bare molybdenum (110) substrate, band of the Mo-C stretch of CH3 bonded to Mo and Si (mixed with the skeletal bend at Si bonded to three C and three Mo; one mode per cell) at the reacting site after the step SiHMe3 → SiMe3* + H*, 1.1 nm² supercell | r2SCAN+rVV10 (remark: such values missed their lab check in r2SCAN+rVV10; the product may have lower forms) | vibrational frequency in the harmonic approximation: 336 cm⁻¹ | harmonic band position after H → D exchange: 294 cm⁻¹